## perovskite SrHfO3 with 1 C for Hf in 8 formula units, stress-free, space group P1
r2SCAN+rVV10 results
remark: not checked against measurements
share of O in the valence band edge: 0.93
share of Hf in the conduction band edge: 0.75
share of Sr in the conduction band edge: 0.11
share of O in the conduction band edge: 0.10

## W-substituted BaTiO3 perovskite (1 W replacing Ti, 1 Ba vacancy, 8-f.u. cell), lowest arrangement found, stress-free, space group R3m
r2SCAN+rVV10 results
remark: not checked against measurements
share of O in the valence band edge: 0.99
share of Ti in the conduction band edge: 0.56
share of W in the conduction band edge: 0.29
share of O in the conduction band edge: 0.14

## SrZrO3 (perovskite, 8 f.u.) with Bi-for-Sr substitution (×2) and Sr vacancy (×1), lowest arrangement found, stress-free, space group Pm
r2SCAN+rVV10 results
remark: not checked against measurements
share of O in the valence band edge: 0.81
share of Bi in the valence band edge: 0.17
share of Zr in the conduction band edge: 0.67
share of Bi in the conduction band edge: 0.13
share of O in the conduction band edge: 0.13
share of Sr in the conduction band edge: 0.07

## rutile TiO2 with 1 Pb for Ti and 2 interstitial H in 16 formula units, lowest arrangement found, stress-free, space group P1
r2SCAN+rVV10 results
remark: not checked against measurements; the rutile cell can't hold a distortion that may lower it
share of O in the valence band edge: 0.44
share of Pb in the valence band edge: 0.34
share of Ti in the valence band edge: 0.22
share of Ti in the conduction band edge: 0.94
share of O in the conduction band edge: 0.05

## KNbO3 perovskite, (110) film at +2% biaxial strain, space group Cm
r2SCAN+rVV10 results
remark: not checked against measurements; functionals give different space groups; one mode may be slightly unstable
share of O in the valence band edge: 1
share of Nb in the conduction band edge: 0.84
share of O in the conduction band edge: 0.15